- Ge_Si defect 2.8 Å beneath the Si/Ti-terminated (131) surface of C54 TiSi₂, shortest axis a, longest axis c: r²SCAN+rVV10 on rescaled rev-vdW-DF2 geometries (remark: the same calculation in rev-vdW-DF2 missed its lab check on pure metals) energy to replace one silicon atom with germanium using the elemental solids as reservoirs 0.33 eV, E_seg (vs. equivalent site 4.6 Å deep, negative when this site is preferred) 0.07 eV
- the reaction Ni(CH3N(CH3)CHCH(CH3)O)* → Ni* + CH3N(CH3)CHCH(CH3)O* on Ni/Si-terminated NiSi(111): RPBE//rev-vdW-DF2 (remark: this method puts whole depositions too far uphill) energy change of the surface reaction, each species adsorbed on its own 0.10 eV
- Gd,Nb-codoped polar orthorhombic ZrO₂ (Pca2₁) with 6.25% Gd and 6.25% Nb on the cation sites, no applied stress, one quasirandom Zr₂₈Gd₂Nb₂O₆₄ supercell, single-domain homogeneous reversal, Pbcm-mediated, O crossing from one side of the cation planes to the other: HSE06 on r²SCAN+rVV10 geometries (remark: 4f levels left out) calculated band gap Eg (at the transition state) 4.75 eV
- interstitial F at the coincidence interface of Si-terminated CoSi2(111) with β-Si3N4(0001), areal solute density 1/0.49 nm⁻², commensurate 4:1 surface cells, θ = 0°, ε(Si₃N₄) = -1.2%, -1.2%: r2SCAN meta-GGA (remark: not checked against measurements; an idealized interface, with no sites tried inside the Si3N4) E_seg at the most stable site, relative to a bulk CoSi₂ interstitial site (negative = bound) -2.92 eV